Cu$_{2}$Rh$_{7}$Sr$_{3}$ (C2/m), neutral vacant Rh site (7-fold site), 36 atoms per supercell | DFT-PBEsol | DOS near E$_{F}$ (about ±0.4 eV): 1.086 states/eV per atom
Ta4SnC2P (P-6m2) | DFT-r2SCAN | lattice parameter along the a axis: 3.271 Å | unit-cell parameter c: 12.60 Å | crystallographic density D$_{x}$: 12.77 g cm⁻³ | mean nearest-neighbour (NN) spacing: 2.339 Å | shortest interatomic contact: 2.178 Å
GeO$_{6}$Pd$_{2}$, 2D sheet | HISS | theoretical maximum gap around the Fermi energy: 4.277 eV | theoretical ε(lowest unoccupied) − ε(highest occupied): 4.277 eV
AlCu$_{4}$La$_{2}$Sn$_{3}$ (P$\bar{4}$m2), neutral vacant Cu site (site 2 of 3), 30 atoms per supercell | DFT-PBEsol | DOS near E$_{F}$ (about ±0.4 eV): 0.439 states/eV per atom
Ag3AsS4 (Pmn21), Ir substituting for As, 1 in 4 | DFT-HSE06 | theoretical maximum gap around the Fermi energy: 1.327 eV | theoretical ε(lowest unoccupied) − ε(highest occupied): 1.327 eV
HfP$_{2}$S$_{6}$ (Fdd2), Si incorporated on the P sublattice, sublattice concentration 1/8 | SevenNet-0 (machine-learned potential) | energy of substitution: -0.52 eV
CuGaLa (P$\bar{6}$2m), (10$\bar{1}$0) face, 12.2 Å slab | r2SCAN+SOC | DOS near E$_{F}$ (about ±0.2 eV): 0.715 states/eV per atom
GaNi$_{2}$Ti$_{2}$ (P4/mbm), (100) face, 10.0 Å slab | DFT-HSE06 | theoretical band gap: 0.00 eV
Al$_{4}$Mg$_{2}$Sr$_{3}$ (C2/m) | DFT-PBEsol | lattice parameter along the a axis: 11.71 Å | cell parameter along the b axis: 4.823 Å | unit-cell parameter c: 9.354 Å | crystallographic density D$_{x}$: 2.818 g cm⁻³ | mean nearest-neighbour (NN) spacing: 2.963 Å | cell angle beta (conventional cell): 110.6 deg
AsCu$_{6}$SbSe$_{8}$ (Amm2) | PET-OMat-S (machine-learned potential) | volume: 22.9 A^3/atom
Sr5Bi3 (P63/mcm), La substituting for Sr (14-fold site), 1 in 20 | HISS (remark: doubtful: a missing or small moment may come from starting with too little spin, or none) | DOS near E$_{F}$ (about ±0.4 eV): 0.239 states/eV per atom
Hg$_{2}$Te$_{3}$Zn (I$\bar{4}$m2), (100) face, 11.2 Å slab | PET-MAD-S 1.6 (machine-learned potential) | γ$_{surf}$: 0.24 J m-2